Calculated properties

compound, symmetry, case, method, remark, result, lab value
MgCd2Zn2S5, Imm2, "+1% biaxial strain in the (001) plane, other dimensions held", GGA-PBEsol, without LO-TO splitting, maximum zone-center phonon frequency (no LO-TO splitting) 373 cm⁻¹, -
L12 PtAu3, Pm-3m, -, LAK, -, density of electronic states g(E) within roughly 0.4 eV on either side of the Fermi level 0.397 states/eV per atom, -
orthorhombic BaBiS3, Imma, -, SevenNet-0 (machine-learned potential), -, lowest optical-branch frequency at the BZ center (negative for an imaginary mode) -39.65 cm⁻¹, -
HfZr2TiO8, P-42m, -, rev-vdW-DF2, doubtful: it includes the strain energy of another functional's geometry, enthalpy of formation -3.59 eV per atom, -
monoclinic Ba2SrZn3O6, C2, -, r²SCAN+D3(BJ), -, m_e* 0.39 m_e, -
cubic Mg3SiO, Pm-3m, -, MACE-MPA-0 (machine-learned potential), -, lowest optical-branch frequency at the BZ center (negative for an imaginary mode) 169.8 cm⁻¹, -
full-Heusler ScCo2Sn, -, -, r²SCAN, -, a 6.178 Å; density 7.929 g/cm^3; nearest-neighbor distance averaged over all atoms 2.675 Å; shortest Sc–X distance (X in the first shell) 2.675 Å; maximum first-shell bond length around scandium 2.675 Å, a = 6.19 Å (298 K)
Pb7C3, Imm2, -, GGA-PBEsol, -, density of electronic states g(E) within roughly 0.2 eV on either side of the Fermi level 0.412 states/eV per atom, -